Computed values

undercoordinated As with one dangling bond, two bonds to Ga and one to Al near the interface of Al2O3-capped, As-terminated GaAs(001), 1.0 Å into the GaAs from interface 2, the lower As-terminated (001) face of GaAs against Al2O3, total charge 0, reaction: As• + H2 → As-H + H
functional: HISS
remark: one path at one site in one model; the released atom ends up bonded, not free; not checked against measurements
energy of the initial state relative to the neutral passivated site alone and a free H atom: -1.47 eV
energy of the transition state relative to the neutral passivated site alone and a free H atom: -0.80 eV